DFT results

| compound | symmetry | system | theory | remark | result |
|---|---|---|---|---|---|
| hexagonal Zr5Ge3N | P63/mcm | neutral N vacancy (VN), relative to the pure elements, supercell of 36 atoms | r2SCAN | - | defect formation energy 3.25 eV |
| Mg2Zn3S4Se | Cm | neutral Zn vacancy (next to 4 S), 30-atom cell | DD-r²SCANH | - | calculated gap between the highest occupied and lowest unoccupied levels 0.000 eV; highest spin magnetic moment among all atomic sites 0.486 μ_B |
| pyrite-type PdN2 | Pa-3 | neutral H interstitial, 48-atom cell | r2SCAN | - | maximum host-atom displacement 0.294 Å |
| tetragonal Pt-Pd-Cu compound Pt2PdCu3 | P4/mmm | - | PBEsol | - | lowest zone-center optical phonon frequency (negative if imaginary) 65.96 cm⁻¹ |
| monoclinic copper indium aluminum oxide Cu2InAlO4 | C2/m | - | HSE06 | - | calculated largest spacing between adjacent energy levels near the Fermi level 2.321 eV; calculated gap between the highest occupied and lowest unoccupied levels 2.321 eV |
| K2NiF4-type Ca2SiO4 | - | K-on-Ca substitution (KCa), 1 in every 10 substituted | r2SCAN | doubtful: the moment doesn't fit the electron count, so bands are partly filled on this k-mesh | total magnetization of the cell 0.703 μ_B; highest spin magnetic moment among all atomic sites 0.056 μ_B |
| orthorhombic Sn2Pb8SeS5Te4 | Amm2 | - | MACE-MPA-0 (machine-learned potential) | - | average volume per atom 30.5 Å³/atom |
| orthorhombic strontium copper bismuth antimonide Sr4Cu4BiSb3 | Imm2 | - | PBEsol | - | E_form -0.66 eV per atom |
| rhombohedral hafnium tin platinum selenide HfSnPtSe6 | R3 | - | r²SCAN+D3(BJ) | - | direction-averaged hole mass m_h (harmonic mean) 0.562 m_0 |
| tetragonal magnesium cadmium zinc telluride Mg3Cd2ZnTe6 | P-4m2 | neutral Cd vacancy (VCd), simulation box of 48 atoms | r²SCAN+rVV10 | doubtful | total magnetization of the cell 0.244 μ_B; highest spin magnetic moment among all atomic sites 0.091 μ_B |
| hexagonal La-Rh-Ni-Sn compound La3Rh2NiSn3 | P-62m | - | PET-OMat-S (machine-learned potential) | - | bulk elastic modulus 88 GPa |
| Ga4PAs3 | P-4m2 | neutral P vacancy, 32-atom cell | r2SCAN | - | calculated gap between the highest occupied and lowest unoccupied levels 0.000 eV |
| tetragonal ordered BeSe0.25Te0.75 | P-4m2 | As-on-Se substitution (AsSe), 1 in every 8 substituted | AM05 | doubtful: it includes the strain energy of another functional's geometry | substitutional energy 1.93 eV |
| orthorhombic cadmium tin sulfide Cd5Sn3S8 | Pmm2 | - | PET-OMat-S (machine-learned potential) | - | average volume per atom 22.4 Å³/atom |
| tetragonal W-Fe-Al compound WFe2Al | P4/mmm | - | MS-B86bl | - | density of states within about 0.2 eV of the Fermi energy 0.804 states/eV per atom; average Fermi velocity 2.866 10⁵ m/s |
| V5MoRu2C2N2 | C2 | - | r2SCAN | - | density of states within about 0.4 eV of the Fermi energy 0.633 states/eV per atom; E_mix (ref. Mo3RuCN and V3RuCN, both Imm2) -5.696 meV atom⁻¹ |
| monoclinic calcium copper fluoride CaCuF5 | C2/c | - | r²SCAN+D3(BJ)-ATM | not the ground state | highest spin magnetic moment among all atomic sites 1.265 μ_B |
| hexagonal Ir-Al compound IrAl3 | P63/mmc | Sb-on-Ir substitution (SbIr), 5.56% Sb doping | r2SCAN | - | density of states within about 0.4 eV of the Fermi energy 0.213 states/eV per atom |
| rhombohedral Zn6CdSe3Te4 | R3m | neutral Te vacancy (VTe) (site 4 of 4), relative to the pure elements, supercell of 42 atoms | rMS-RPBEl | doubtful: it includes the strain energy of another functional's geometry | defect formation energy 3.01 eV |
| Hf6PtBi | Pm-3 | neutral Bi-on-Hf antisite, 32-atom cell, from the pure elements | rev-vdW-DF2 | doubtful: it includes the strain energy of another functional's geometry | defect formation energy 1.14 eV |
| orthorhombic Hf-Re-W-Pt compound Hf6ReW2Pt3 | Cmmm | - | HSEsol | - | average volume per atom 17.6 Å³/atom |
| tetragonal niobium palladium silicide Nb2PdSi2(1 0 0) slab | P4/mbm | 15.9 Å thick film | vdW-DF2 | - | density of states within about 0.2 eV of the Fermi energy 0.766 states/eV per atom |
| monoclinic manganese titanium sulfide Mn2TiS4(0 1 0) slab | Cm | 8.0 Å thick film | HSE06 | doubtful: it includes the strain energy of another functional's geometry | surface energy per unit area 0.13 J/m^2 |
| Ti6TaCo5 | Immm | - | PBEsol | - | density of states within about 0.4 eV of the Fermi energy 0.960 states/eV per atom; near-E_F spin polarization 8.08 %; highest spin magnetic moment among all atomic sites 0.549 μ_B |